Rh thermal ALD on Rh(111) (precursor: Rh(C5H4Et)(CO)2, reactant: O$_3$), doses: 10 Pa for 2 s then 100 Pa for 10 s, with 5 s purges
functional: a mean-field microkinetic model on optB88-vdW//rev-vdW-DF2 (worse than guessing on published processes)
remark: this model missed its lab check; the model has no sink for the precursor's carbon, so any that stays limits growth; no growth of Rh, with solid RhO2 favoured; that may be false, as this functional puts deposition too far uphill; a gap in growth may be false, as a full layer can jam in the model
net Rh growth per cycle (200 °C): 0.00 atoms/nm²